{"formula": "triclinic Sr2P2TeO9", "sg": "P-1, no. 2", "xc": "DFT (r2SCAN)", "elastic shear modulus [GPa]": 28.7, "Young's modulus E [GPa]": 74.1, "lateral contraction ratio ν": 0.29, "density [g/cm3]": 4.35, "bulk modulus (K) [GPa]": 57.5, "universal elastic anisotropy (AU)": 2.3}
{"formula": "tetragonal CsZn4P3", "sg": "P4/mmm, no. 123", "xc": "DFT (r2SCAN)", "elastic shear modulus [GPa]": 28.1, "Young's modulus E [GPa]": 69.5, "lateral contraction ratio ν": 0.23, "density [g/cm3]": 4.72, "bulk modulus (K) [GPa]": 42.2, "universal elastic anisotropy (AU)": 0.54}
{"formula": "monoclinic Co4SbAs3", "sg": "Pm, no. 6", "xc": "DFT (r2SCAN)", "elastic shear modulus [GPa]": 70.8, "Young's modulus E [GPa]": 177, "lateral contraction ratio ν": 0.25, "density [g/cm3]": 8.42, "bulk modulus (K) [GPa]": 113, "universal elastic anisotropy (AU)": 0.41}
{"formula": "monoclinic Nb2NiSi2", "sg": "C2/m, no. 12", "xc": "DFT (r2SCAN)", "elastic shear modulus [GPa]": 115, "Young's modulus E [GPa]": 292, "lateral contraction ratio ν": 0.27, "density [g/cm3]": 7.04, "bulk modulus (K) [GPa]": 213, "universal elastic anisotropy (AU)": 0.18}
{"formula": "monoclinic MgAg4Au", "sg": "C2/m, no. 12", "xc": "DFT (r2SCAN)", "elastic shear modulus [GPa]": 31.0, "Young's modulus E [GPa]": 84.2, "lateral contraction ratio ν": 0.36, "density [g/cm3]": 10.4, "bulk modulus (K) [GPa]": 101, "universal elastic anisotropy (AU)": 1.4}
{"formula": "hexagonal MgCo3B2", "sg": "P6/mmm, no. 191", "xc": "DFT (r2SCAN)", "elastic shear modulus [GPa]": 126, "Young's modulus E [GPa]": 317, "lateral contraction ratio ν": 0.26, "density [g/cm3]": 6.22, "bulk modulus (K) [GPa]": 216, "universal elastic anisotropy (AU)": 0.27}
{"formula": "Ca2MgRh3As4", "sg": "P-4m2", "xc": "DFT (r2SCAN)", "elastic shear modulus [GPa]": 26.4, "Young's modulus E [GPa]": 73.0, "lateral contraction ratio ν": 0.38, "density [g/cm3]": 6.31, "bulk modulus (K) [GPa]": 103, "universal elastic anisotropy (AU)": 0.36}
{"formula": "cubic Er6Cu16Al7", "sg": "Fm-3m, no. 225", "xc": "DFT (r2SCAN)", "elastic shear modulus [GPa]": 62.1, "Young's modulus E [GPa]": 156, "lateral contraction ratio ν": 0.26, "density [g/cm3]": 8.14, "bulk modulus (K) [GPa]": 106, "universal elastic anisotropy (AU)": 0.00}
{"formula": "Sr2CoScO5", "sg": "P21", "xc": "r2SCAN+U", "elastic shear modulus [GPa]": 43.5, "Young's modulus E [GPa]": 110, "lateral contraction ratio ν": 0.27, "density [g/cm3]": 4.95, "bulk modulus (K) [GPa]": 75.6, "universal elastic anisotropy (AU)": 2.1}
{"formula": "Co3PdAl4", "sg": "P4/mmm", "xc": "DFT (r2SCAN)", "elastic shear modulus [GPa]": 104, "Young's modulus E [GPa]": 261, "lateral contraction ratio ν": 0.25, "density [g/cm3]": 6.68, "bulk modulus (K) [GPa]": 175, "universal elastic anisotropy (AU)": 0.48}
{"formula": "tetragonal Hf4FeCo3", "sg": "I4/mmm, no. 139", "xc": "DFT (r2SCAN)", "elastic shear modulus [GPa]": 84.0, "Young's modulus E [GPa]": 213, "lateral contraction ratio ν": 0.27, "density [g/cm3]": 12.4, "bulk modulus (K) [GPa]": 154, "universal elastic anisotropy (AU)": 0.04}
{"formula": "tetragonal MnSn2", "sg": "I4/mcm, no. 140", "xc": "DFT (r2SCAN)", "elastic shear modulus [GPa]": 34.0, "Young's modulus E [GPa]": 84.9, "lateral contraction ratio ν": 0.25, "density [g/cm3]": 7.47, "bulk modulus (K) [GPa]": 56.0, "universal elastic anisotropy (AU)": 0.28}
{"formula": "orthorhombic YCoO3", "sg": "Pnma, no. 62", "xc": "r2SCAN+U", "elastic shear modulus [GPa]": 111, "Young's modulus E [GPa]": 285, "lateral contraction ratio ν": 0.28, "density [g/cm3]": 6.35, "bulk modulus (K) [GPa]": 219, "universal elastic anisotropy (AU)": 0.33}
{"formula": "ZrSe3", "sg": "P21/m", "xc": "r2SCAN+rVV10", "elastic shear modulus [GPa]": 22.5, "Young's modulus E [GPa]": 56.4, "lateral contraction ratio ν": 0.25, "density [g/cm3]": 5.66, "bulk modulus (K) [GPa]": 34.2, "universal elastic anisotropy (AU)": 2.3}
{"formula": "monoclinic Sr3PtIn", "sg": "C2/m, no. 12", "xc": "DFT (r2SCAN)", "elastic shear modulus [GPa]": 12.8, "Young's modulus E [GPa]": 33.3, "lateral contraction ratio ν": 0.30, "density [g/cm3]": 5.37, "bulk modulus (K) [GPa]": 28.5, "universal elastic anisotropy (AU)": 0.83}
{"formula": "monoclinic Rb4CuAgAs2", "sg": "C2/m, no. 12", "xc": "r2SCAN+rVV10", "elastic shear modulus [GPa]": 9.3, "Young's modulus E [GPa]": 24.6, "lateral contraction ratio ν": 0.32, "density [g/cm3]": 4.43, "bulk modulus (K) [GPa]": 22.1, "universal elastic anisotropy (AU)": 3.0}